DFT results

Task: estimate the r²SCAN result for BaPt2Zn3 [P6/mmm].
Answer: mean Bader effective charge Q_B of Ba 1.22 e, mean Bader effective charge Q_B of Pt -1.04 e and mean Bader effective charge Q_B of Zn 0.28 e

Task: estimate the r²SCAN result for Mn3GeN [Pm-3m].
Answer: J_s 0.66 T and spin polarization of the density of states at the Fermi level -18 %
In the lab, Mn3GeN (T4 tetragonal, I4/mcm) shows a saturation moment per atom of 0.158 μB (approximate, extrapolated to 0 K and infinite field).